Task: estimate the DD-PBE0 on HSE06 geometries result for yttrium substituting for aluminum in wurtzite AlN (P63mc) (charge +1, spin 1/2, about Cs symmetry, nucleus: N with 3 Al at 1.85 to 1.88 Å and 1 Y at 2.14 Å, 3.68 Å from the atom with the most spin, mean of 2 alike).
Answer: isotropic hyperfine parameter A_iso of ¹⁴N 0.54 MHz, ¹⁴N dipolar HFCC A_dip (A∥ = A_iso + 2A_dip) 1.25 MHz, ¹⁴N NQCC -1.01 MHz and N↑ − N↓ in the atom's Voronoi cell 0.024 electrons